Computed values

We ran HSE06 on triclinic (C2N4Cl2)(Cl2) in #2 and found that its computed band gap is 2.89 eV.
We ran r²SCAN on Nb3Be2 in P4/mbm and found that its computed band gap is 0.00 eV. As measured, it has a band gap of 0 eV (tetragonal, a metal, no gap).